{"compound": "pristine iridium (111) substrate", "system": "surface Ir atom (bonded to H and 9 Ir, and to Si of the adsorbate; 0.2 Å above the adsorbate-free surface's top heavy atom) beside reacted SiH2(NHtBu)2 (split into C8H20N2Si (on Ir) and 2 × H (on Ir)), coverage 0.63 per nm²", "method": "r2SCAN ΔSCF on r2SCAN+rVV10 geometries", "remark": "its lab check passed, but had no case like this; other products may be lower", "Ir 4f7/2 BE (vs. EF, one-point calibration to experiment) [eV]": 60.60, "Ir 4f7/2 chemical shift referenced to the substrate's own Ir 4f7/2 line [eV]": -0.21, "initial-state term of ΔEB(Ir 4f7/2) relative to the substrate line [eV]": -0.47, "screening component of the substrate-referenced iridium 4f7/2 binding-energy shift [eV]": 0.26}